[r2SCAN meta-GGA] Mg2O3Sr (Pmm2): magnetization M = 0.00 μ_B/atom
[HSE06 hybrid DFT] ordered Na0.5Li0.5LuN4O12 (P1): calculated smallest direct gap = 5.41 eV, ρ = 2.29 g/cm^3
[r2SCAN meta-GGA] CdCo2Zr2 (P4/mbm): incompressibility = 119 GPa
[r2SCAN meta-GGA] BaMnS5Sc2 (Amm2): formation energy = -2.03 eV per atom
[r²SCAN+U] InCrO3 (R-3): formation energy = -2.12 eV per atom
[r²SCAN+rVV10] AgAs3Ni3 (R-3m): ρ = 8.06 g/cm^3, energy relative to competing phases = 273 meV/atom, atomization energy per atom = 3.87 eV per atom, D(EF) = 0.44 per eV per atom
[r²SCAN+U] Ca2MoNiO6 (R3): volume per atom = 12.4 Å³ per atom
[r2SCAN meta-GGA] AuPdPt2 (Pmma): formation energy = -0.05 eV per atom
[r2SCAN meta-GGA] Co5La4Ru (C2): incompressibility = 68 GPa
[r²SCAN+U] Fe2O10Zn7 (R3m): calculated E_gap = 1.76 eV
[r2SCAN meta-GGA] OSnSr (P21/m): formation energy = -1.76 eV per atom
[r2SCAN meta-GGA] B1 NSc: formation energy = -2.18 eV per atom [lab value: formation enthalpy = -68 kcal/mol (298 K)]
[r2SCAN meta-GGA] B2Co13Ir4 (Cmmm): magnetization M = 1.43 μ_B/atom
[r²SCAN+rVV10] Mo2RhTe4 (P1): formation energy = -0.32 eV per atom
[r2SCAN meta-GGA] BaCu4N2 (P-1): maximum local magnetic moment = 0.22 μB, magnetization = 0.00 T, abs((N_↑ − N_↓)/(N_↑ + N_↓)) at EF = 0.00 %, E(lowest non-FM order) − E(FM) = -57 meV per magnetic atom
[r2SCAN meta-GGA] Os2FeSi (Fm-3m): ρ = 14.94 g/cm^3, atomization energy per atom = 6.56 eV per atom, D(EF) = 0.547 per eV per atom
[r2SCAN meta-GGA] Ca2O5Y2 (P21/m): formation energy = -3.52 eV per atom
[r2SCAN meta-GGA] Mn3O8Si (C2/m): ρ = 5.03 g/cm^3, energy relative to competing phases = 47 meV/atom, atomization energy per atom = 5.30 eV per atom
[HSE06 hybrid DFT] MnMoO4 (Pnma): calculated E_gap = 3.45 eV
[r²SCAN+U] NaCo2F6 (P312): ρ = 3.72 g/cm^3, energy relative to competing phases = 28 meV/atom
[r²SCAN+rVV10] Se41Sn8W8 (P1), NSP calculation: volume per atom = 24.6 Å³ per atom
[r2SCAN meta-GGA] N5Ti4Y (P-1): formation energy = -1.85 eV per atom
[r2SCAN meta-GGA] B4C3V3W2 (P-6m2): volume per atom = 8.9 Å³ per atom
[derived from r²SCAN and from AFQMC on cohesion (with the RPA's size correction)] chalcopyrite BeN2Si: cohesive energy per unit volume (AFQMC) = 0.709 eV/Å³
[r²SCAN+rVV10] Si2Bi2Se (P2/m): magnetization M = 0.00 μ_B/atom
[r2SCAN meta-GGA] B3Y4 (Pmma): ρ = 4.60 g/cm^3, energy relative to competing phases = 24 meV/atom, atomization energy per atom = 5.39 eV per atom, D(EF) = 0.48 per eV per atom
[r²SCAN+rVV10] CsAgCuF6 (C2/c): magnetization M = 0.00 μ_B/atom
[r2SCAN meta-GGA] Al5Be11Co10 (P4/mmm): incompressibility = 186 GPa
[r²SCAN+rVV10] BeAl2Sn2N4 (P21): formation energy = -0.79 eV per atom
[DFT (PBEsol)] C3CrMn4 (Cmcm): G-modulus = 134 GPa, Young modulus = 332 GPa
[r²SCAN+rVV10] Pt2Se4Te (P31m): magnetization M = 0.00 μ_B/atom
[r2SCAN meta-GGA] CuBe2P2N5 (C2): volume per atom = 8.5 Å³ per atom